Computed values

interstitial O in amorphous InGaZnO4 (cooled at 3 K/ps), at a site where it rests at charge 0 as a peroxide ion, with O bonded to Ga at 1.98 Å, In at 2.39 Å, In at 2.48 Å, and O bonded to Zn at 2.09 Å, Zn at 2.12 Å, Ga at 2.13 Å by HSE06 hybrid DFT (remark: a learned potential made the glass; not checked against measurements, and a related check on crystals missed; a single hole may be bound too weakly; one site in one model; includes a lasting rearrangement of the glass) -> double acceptor level (1-/2-) below Ec 1.22 eV, double acceptor level (1-/2-) above Ev 1.43 eV